Simulation summary

formula, case, method, remark, result
"Pca2₁ ZrO2 with 6.25% Ga on cation sites, compensated by vacancies on 1.56% of O sites", "(111) film, 0% biaxial strain, one Zr30Ga2O63 SQS, lowest-barrier unconstrained switching path found, 32 f.u.", r²SCAN+rVV10, not checked against measurements, switching barrier 23.4 meV per formula unit
"Pca2₁ Hf0.5Zr0.5O2 with 6.25% Er on cation sites, compensated by vacancies on 1.56% of O sites", "(111) layer under equibiaxial strain of -2%, one Hf15Zr15Er2O63 special quasi-random cell, domain-wall-free switching with interchange of spacer and polar sublayers", r2SCAN meta-GGA, not checked against measurements, "switching barrier 43.6 meV per formula unit; energy of the reversed state relative to the start, with the dopants left in place 18.4 meV per formula unit; spontaneous polarization (half the charge switched along c) 51.1 μC/cm²"
polar o-phase of Hf0.5Zr0.5O2 (Pca2₁), "biaxially strained (0%) (101) film, single Hf16Zr16O64 SQS, coherent polarization reversal, O-crossing path through Pbcm (cation planes traversed)", DFT-LDA, not checked against measurements, switching barrier 154.7 meV per formula unit; spontaneous polarization (half the charge switched along c) 66.8 μC/cm²
wurtzite Al0.75Sc0.25N with Zr on 6.25% of the cation sites and compensating vacancies on 2.08% of the cation sites, "(0001) film at -2% biaxial strain, one quasi-random Al32Sc12Zr3N48 cell, lowest unconstrained path found for polarization reversal in 48 formula units", r2SCAN meta-GGA, not checked against measurements, switching barrier 67.6 meV per formula unit